CoRu₄, (0001)-oriented slab, about 11 Å thick ({111} on the underlying cubic axes), with Fe for the outermost Ru by MS-B86bl -> density of states within about 0.2 eV of the Fermi level 1.419 states/eV per atom, spin polarisation near the Fermi level -22.63 %, largest spin moment on one atom 2.897 μB
trigonal Bi₂SrO₆ (P3̄1m), Ti incorporated on the Bi sublattice, 1 in 6 by LDA+U -> net spin moment of the cell 0.999 μB, largest spin moment on one atom 0.123 μB